Task: estimate the PBEsol result for SnGe4 [Imma] (+2.4% biaxial strain in the (100) plane, other dimensions held) (remark: without LO-TO splitting).
Answer: ω$_{max}$(Γ) 254 cm⁻¹